First-principles data

| compound | space group | system | functional | remark | result |
|---|---|---|---|---|---|
| HfMoSi2C4 | P3m1 | +2% biaxial strain in the (0001) plane | r2SCAN+SOC | doubtful: the average over energy may be far from the value at the Fermi level itself, and can even change the other way | electronic density of states near the Fermi level (within about 0.2 eV) 0.308 states/eV per atom |
| Ni2Co3 | I4/mmm | - | LDA | - | electronic density of states near the Fermi level (within about 0.2 eV) 1.294 states/eV per atom; spin polarization around the Fermi energy -72.95 %; maximum local spin moment 1.688 μ_B |